Calculated properties

Task: estimate the CCSD(T)//ωB97X-D3(BJ) result for the gas-phase dissociative electron attachment e⁻ + SiHMe2Cl → SiHMeCl⁻ + CH3 (remark: not checked against measurements).
Answer: E_th (thermochemical, 0 K) 2.27 eV